Calculated properties

compound	symmetry	case	method	remark	electron band mass [m0]
SiGe7	P-4m2	external pressure of 4.5 GPa	PBEsol	doubtful: the gap is so narrow that the bands may be inverted	0.25